crystal; space group; functional; result
rhombohedral Na3Nd3ZrSe8; No. 166; r2SCAN+rVV10; E_f -1.86 eV atom⁻¹
Ca8Pd3Ag2; Cmmm; r2SCAN; "absorptive part of the interband relative permittivity at 3 eV 2.8; absorptive part of the interband relative permittivity at 5 eV 3.1"